{"compound": "alpha-quartz SiO2", "space_group": "P3221", "system": "S on O's site next to interstitial H, charge 0, spin 1/2, about C1 symmetry, nucleus: O with 2 Si at 1.60 to 1.61 Å, 2.4 Å from the atom with the most spin", "method": "r2SCAN on HSE06 geometries", "remark": "this charge is never the stable one; in a test radical the isotropic part was over 25% off the all-electron value", "isotropic hyperfine parameter a for ¹⁷O [MHz]": -30.0, "¹⁷O anisotropic HFCC A_aniso (A∥ = A_iso + 2A_aniso) [MHz]": -3.95}